r²SCAN predicts that V₂Bi₂₄O₄₁ (No. 16) has an energy of formation of -1.45 eV per atom.
Boltzmann equation in r²SCAN+rVV10, with Se's mass set to 32.1 predicts that SiAsSe (No. 2) (temperature: 300, mass of: Se, mass: 32.1) has a share of the lattice thermal conductivity that is tunnelling between modes at 300 K by the Boltzmann equation in r2SCAN, with one element's mass changed of 0.69 %, a share of the heat-carrying phonons' scattering that is by four-phonon collisions at 300 K by the Boltzmann equation in r2SCAN, with one element's mass changed of 9.1 %, a free path beyond which half of the heat is carried at 300 K by the Boltzmann equation in r2SCAN, with one element's mass changed of 52.9 nm, a lattice thermal conductivity along a at 300 K by the Boltzmann equation in r2SCAN, with one element's mass changed of 6.82 W/(m K), a lattice thermal conductivity along b at 300 K by the Boltzmann equation in r2SCAN, with one element's mass changed of 14.33 W/(m K) and a lattice thermal conductivity along c at 300 K by the Boltzmann equation in r2SCAN, with one element's mass changed of 3.77 W/(m K).
r²SCAN with the gap of HSE06, with independent particles gives diarsenic triselenide (As₂Se₃) (No. 62) a highest principal long-wave refractive index of 4.52 and an energy of the single oscillator that stands for its dispersion of 2.8 eV.
r²SCAN predicts that the (0001) surface of Ge₅Te₆ (No. 148) has a surface energy of 0.11 J/m².
r²SCAN+rVV10 gives Sn₄Pd₂Pr (No. 63) a density of 8.69 g/cm³, an energy above competing phases of -8 meV/atom and a states at Fermi level of 0.37 per eV per atom.
HSE06+D3 predicts that thulium aluminum garnet (Tm₃Al₅O₁₂) (remark: without LO-TO splitting) has a top optical phonon of 909 cm⁻¹.
a model fitted to full electron-phonon transport (PBEsol, on bands fitted to HSE06's, with spin-orbit coupling) gives hafnium(IV) sulfide (HfS₂) (No. 164) (carriers: holes) (remark: not converged) a best power factor with holes, as a mean over directions, by a model fitted to full matrix elements of 5.2 μW/(cm K²).
optB86b-vdW predicts that cadmium silicon diphosphide (CdSiP₂) (No. 122) has a volume of 21.3 Å³ per atom.
the Boltzmann equation for a metal (r²SCAN, scaled by Ziman's formula, with PBEsol's spin-orbit correction) gives Ta2Ga3Al3 (P-4m2) a phonon-limited resistivity at 77 K by Ziman's formula in r2SCAN, with any correction for spin-orbit coupling of 4.58 μΩ cm.
r²SCAN+rVV10 gives Al₂ZnSe₂S₂ (No. 5) a lattice thermal conductivity along a at 300 K by the Boltzmann equation in r2SCAN of 9.64 W/(m K), a lattice thermal conductivity along b at 300 K by the Boltzmann equation in r2SCAN of 12.03 W/(m K), a lattice thermal conductivity along c at 300 K by the Boltzmann equation in r2SCAN of 10.22 W/(m K), a free path beyond which half of the heat is carried at 300 K by the Boltzmann equation in r2SCAN of 144.9 nm, a mean lattice thermal conductivity with one isotope of each element at 300 K by the Boltzmann equation in r2SCAN of 11.24 W/(m K) and a share of the heat-carrying phonons' scattering that is by four-phonon collisions at 300 K by the Boltzmann equation in r2SCAN of 6.0 %.
r²SCAN gives Al₄Co₅Ge (No. 166) a shear modulus of 119 GPa and a Young's modulus of 295 GPa.
phonons at Γ and the response to a field (r²SCAN) predicts that Zn₂SiTe₄ (No. 82) (temperature: 600, bands: hse06, carriers: electrons, doping: 19) has a static permittivity, as AMSET was given it of 11.2 and a polar phonon's effective energy of 23 meV.